Calculated properties

Crystal; Symmetry; System; Method; Remark; Result; lab value
LaLuO3; No. 167; -; PBE; -; "lattice constant a 5.962 Å; length of lattice vector c 14.44 Å; mass per unit volume 8.110 g/cc; average nearest-neighbor distance 2.225 Å"; -
wurtzite CuCl; -; under uniaxial strain of +1.6% in the [1-100] direction, other dimensions fixed; r²SCANh; -; calculated minimum direct band gap 1.835 eV; unstrained CuCl (F-43m): band gap = 3.3 eV (approximate)
YSc2GaN4; No. 160; -; PBE; -; directionally averaged hole effective mass (harmonic mean) 0.637 m_0; -
dhcp Co; -; -; PBE; -; net spin moment 1.59 μ_B/atom; Co (hexagonal): saturation moment per atom = 1.715 μB (saturation moment at 0 K)
Ge4SnSiN8; No. 160; (0001) plane strained biaxially by -1%; r2SCAN; -; calculated minimum direct band gap 2.107 eV; -
AlBCSe; No. 156; -; rev-vdW-DF2; -; ΔEf 0.26 eV per atom; -
HfZrTi2S8; No. 10; lattice parameters set to HfZrTi2Se8 values; optB88-vdW; -; calculated minimum direct band gap 0.608 eV; -
SiWS5; No. 107; -; PBEsol; -; "mass per unit volume 3.083 g/cc; average nearest-neighbor distance 2.230 Å; lattice constant a 6.220 Å; length of lattice vector c 10.36 Å; average distance from the S site to its 2 nearest neighbors 2.273 Å"; -
SrGe2O5; No. 2; -; LDA; doubtful; directionally averaged hole effective mass (harmonic mean) 2.653 m_0; -
In6PAs4Sb; P3m1; +1.2% uniaxial strain along [0001]; GFN1-xTB (tight binding); -; volume per atom 28.9 Å³/atom; -
MgInAlO4; No. 74; (001) plane strained biaxially by -2.25%; r2SCAN; -; "lattice constant a 5.788 Å; length of lattice vector b 5.989 Å; length of lattice vector c 8.785 Å; mass per unit volume 5.020 g/cc; average nearest-neighbor distance 1.967 Å; shortest bond length from Al to its first coordination sphere 1.927 Å"; -
BiMnCo2O6; No. 63; -; PBE+U; -; "lattice constant a 7.956 Å; length of lattice vector b 12.33 Å; length of lattice vector c 5.460 Å"; -